| Crystal | Symmetry | System | Functional | Remark | Lowest optical-branch frequency at the BZ center (negative for an imaginary mode) [cm⁻¹] |
|---|---|---|---|---|---|
| gray arsenic | R$\bar{3}$m | ε$_{biax}$ = -2.4% in the (0001) plane | LDA | doubtful: it relaxed to a cell whose proportions differ from the given one's by over 8% | 187.4 |
| Al$_{2}$CuCoRu$_{2}$Ti$_{2}$ | P$\bar{4}$m2 | - | PET-OMat-S (machine-learned potential) | - | 139.2 |
| La4AsS3 | R-3m | - | PET-OMat-S (machine-learned potential) | - | 66.15 |
| In2TeS | Ima2 | - | PET-OMat-S (machine-learned potential) | - | -33.16 |
| GaCuCl$_{4}$ | I$\bar{4}$ | - | PBEsol | - | 54.58 |
| HgPd$_{7}$ | Fm$\bar{3}$m | - | GFN1-xTB (tight binding) | - | 54.91 |
| Ti$_{2}$NbSi$_{2}$C$_{5}$ | P3m1 | - | HSE06 | - | 60.44 |
| Y$_{4}$SiGeTe$_{2}$ | Cmmm | - | PET-OMat-S (machine-learned potential) | - | 64.53 |
| Zn₆STeSe₄ | #12 | - | PET-MAD-S 1.6 (machine-learned potential) | - | -71.07 |
| Co$_{5}$Ge$_{3}$ | Cmmm | - | PET-OMat-S (machine-learned potential) | - | 23.12 |
| C$_{2}$N$_{2}$Te$_{3}$ | Pnma | - | rVV10 | - | 23.94 |
| SbAlAs$_{2}$ | P3m1 | - | LDA | - | 25.36 |
| C$_{2}$H$_{6}$Zn | P2$_{1}$/c | external pressure of 2 GPa | r2SCAN+D3(BJ) | - | 65.47 |
| Cs2CuTe2 | C2/m | - | MACE-MPA-0 (machine-learned potential) | - | 35.65 |
| FePdMn2N | P4/mmm | - | MACE-MPA-0 (machine-learned potential) | - | 135.4 |
| ZnCu$_{2}$Pd$_{6}$ | Fmmm | - | PBEsol | - | 108.8 |